transition-state theory on r²SCAN+rVV10 gives one H2 molecule in amorphous phase of MgAl2O4 (remark: not checked against measurements; a learned potential made the glass; uncertain by an order of magnitude or more; a real film may be far more permeable; in some cells a lower path may be missing) a log10 of the permeability in mol/(m s Pa) (dilute gas, 25 °C, median over 5 cells) of -46.7, a log10 of the permeability in mol/(m s Pa) (dilute gas, 200 °C, median over 5 cells) of -34.5 and a log10 of the permeability in mol/(m s Pa) (dilute gas, 400 °C, median over 5 cells) of -28.2.
rev-vdW-DF2 gives SiBrI3* → SiI3* + Br* on C49 TiSi2(021) (Si-terminated, a < c < b setting) (remark: this method missed its lab check; a lower path, on which other bonds change too, may exist; further bonds break past the saddle) an activation barrier from the adsorbed reactant of 0.46 eV and an energy of the transition state relative to the gas-phase reactant of -0.16 eV.
r2SCAN meta-GGA predicts that interstitial Pt in alpha-Al2O3 in R-3c (net spin 1 μB at charge -1 and 0 μB at charge -2, in a metastable form at charge -1) (remark: one charge is never the lowest (negative U); one vibration describes it poorly; such values missed their lab check) has a Huang Rhys factor (charge -1, from the geometry of charge -2) of 43, an effective phonon energy (charge -1, along the -1/-2 configuration coordinate) of 33 meV, a Huang Rhys factor (charge -2, from the geometry of charge -1) of 51, an effective phonon energy (charge -2, along the -1/-2 configuration coordinate) of 43 meV, an emission width at 0 K (electron capture at charge -1) of 0.62 eV and an emission width at 0 K (hole capture at charge -2) of 0.53 eV.
r²SCAN+rVV10 predicts that the reaction Y-O + HBr → Y-Br + H-O of one molecule with one Y-O bond in amorphous phase of Y2O3 (at a typical 2.21 Å Y–O bond (attacked Y with CN = 6 to O, leaving O bound to 4 Y, angles 100°, 104° and 123° to the bond), final state) (remark: a learned potential made the glass; other bonds change too; the molecule falls apart with no barrier; the attacked bond doesn't fully break) has a distance from the attacked Y to the leaving O of 2.40 Å, a distance from the attacked Y to the molecule's Br of 2.86 Å, a distance from the molecule's Br to the transferred H of 4.50 Å and a distance from the leaving O to the transferred H of 1.00 Å.
HSE06 ΔSCF on r²SCAN+rVV10 geometries predicts that a surface Zn atom (bonded to 3 S, and to Cl of the adsorbate; 2.2 Å below the adsorbate-free surface's top heavy atom) beside reacted SiCl4 (split into Cl3Si (on S and Zn) and Cl (on Zn)) on bare zinc-blende ZnS(110) (coverage 0.82 per nm²) (remark: its lab check passed, but had no case like this; other products may be lower) has a core-level Zn 2p3/2 binding-energy shift (relative to the substrate's own line) of 0.30 eV.
r2SCAN meta-GGA gives Ta at the Σ11 (332)[1-10] symmetric tilt grain boundary in fcc Cu (substituting for Cu 3.3 Å from the boundary plane, one solute atom per 1.20 nm²) (remark: this method missed its lab check) a segregation energy from a substitutional site in bulk Cu (negative if bound) of -0.16 eV.
optB88-vdW//rev-vdW-DF2 gives the reaction Rh(cod)(Cp)* + O* → Rh(cyclo[CH2CH2CHCHCH2CHCHCH])(Cp)* + OH* on Rh(211) precovered with 7.9 O per nm² (1.78 nm² cell, cod: 1,5-cyclooctadiene) (remark: the same calculation in rev-vdW-DF2 missed its lab check on clean surfaces' barriers; the barrier may be too high, as the path starts above the reactants' lowest state; the layer rearranges into a higher form than its reference, and a lower one may exist; the clean surface's cell may differ in width; it binds differently on the clean surface) an energy of the transition state less that on the clean surface, both relative to the gas of 2.43 eV.
RPBE//rev-vdW-DF2 predicts that *SiH2CH2CHCH2 decomposition to *CH2CHCH2 + *SiH2 over the Ni/Si-terminated (010) facet of NiSi (lattice constants b < a < c) has an activation barrier from the adsorbed reactant of 0.87 eV.
HSE06 hybrid DFT gives a complex of hydrogen with silicon-site phosphorus close to where Si4O5N2 meets (001)-oriented Si (1.0 Å on the silicon side of interface no. 1) (remark: one site in one model; this method missed its lab check) an isotropic P-31 hyperfine coupling of the atom with the most spin (charge state +1) of 387.9 MHz.
r2SCAN meta-GGA gives an In atom (bonded to 6 O; 3.98 Å from the defect) at an O vacancy with one H 3.5 Å away (charge -1; as H on metal; the missing O was bonded to 2 In and 1 Ga; the metals nearest to the vacant site are In at 1.7 Å, In at 1.8 Å, In at 2.1 Å, In at 3.0 Å and In at 3.6 Å) in amorphous indium gallium zinc oxide with an atomic ratio of In:Ga:Zn = 4:1:1 (remark: not checked against measurements; a learned potential made the glass; it may ionize in a larger cell; metals trap two of the electrons, and in HSE06 such forms are almost never as stable as charge +1; without the cell's charged background, about 0.2 eV higher per unit of positive charge; with the core hole its sign may differ) an initial-state In 1s binding-energy shift (relative to its element's mean in the defect-free film) of 0.02 eV and an initial-state In 1s binding-energy shift (relative to the same atom without the defect) of 0.21 eV.
rev-vdW-DF2 predicts that the reaction CH3NH2* → CH3* + NH2* on Al/Cu-terminated θ-CuAl2(101) has a C-N distance in the transition state (breaking bond) of 2.16 Å, a magnitude of the transition state's imaginary frequency (rigid slab) of 529 cm-1, a net Bader charge on the adsorbate in the transition state of -0.57 e and a zero-point correction to the forward barrier of -0.15 eV.
HISS predicts that the N_O-V_O associate in monoclinic hafnium oxide in P21/c (O sites with 4 Hf ligands, mean bond length 2.20 Å, and 4 Hf ligands, mean bond length 2.20 Å, net spin moment 1 μB when the charge is 0 and 0 μB when it is -1, metastable geometry at charge 0) has a mass-weighted displacement ΔQ between the charge states (0/-1) of 2.83 amu^½ Å and a largest displacement of an atom between the charge states (0/-1) of 0.10 Å.
HISS gives a P vacancy with added F near the interface of Al2O3 on In-terminated InP(001) (2.0 Å into the InP from interface 1, the upper cation-terminated (001) face of InP against Al2O3) (remark: one site in one model; includes a wider rearrangement of the stack; its depth differs with its charge; the same calculation in HSE06 missed its lab check) a transition level above valence band of InP (+2/0) of 0.62 eV.
r²SCAN+rVV10//rev-vdW-DF2 gives MoCl5* → MoCl4* + Cl* on Si-terminated Mo3Si(110) with 8.9 Si/nm² preadsorbed (simulation cell of 1.35 nm² in the surface plane) (remark: the same calculation in rev-vdW-DF2 missed its lab check on clean surfaces' barriers; it may split as it lands; further bonds break past the saddle) an activation barrier from the adsorbed reactant of 0.50 eV.
HSE06 hybrid DFT predicts that an In vacancy near the interface of Al2O3 on cation-terminated In0.5Ga0.5As(001) (6.4 Å into the In0.5Ga0.5As from interface 2, the lower cation-terminated (001) face of In0.5Ga0.5As against Al2O3, at a site bonded to 4 As) (remark: one site in one model; the defect moves or rebonds away from this site; this method missed its lab check) has an effective correlation energy U (charge +2) of -0.93 eV, an effective correlation energy U (charge +1) of 0.99 eV, an effective correlation energy U (charge 0) of -0.40 eV and an effective correlation energy U (charge -1) of 0.06 eV.
r²SCAN+rVV10 gives the band of the O-H stretch of hydrogen-bonded OH bonded to Si (one mode per cell) at the reacting site after the step O-Ru(C5H5)* + HCOOH → O-Ru(O2CH)* + CpH (earlier: RuCp2 binds at O-H and loses Cp as CpH) on hydroxylated α-cristobalite SiO2(101) (single silanols, 4.9 OH/nm²) (lateral cell size 1.6 nm²) (remark: such values missed their lab check in r2SCAN+rVV10; the product may have lower forms; rough for a hydrogen-bonded group) an anharmonic wavenumber (Morse estimate) of 3225 cm-1.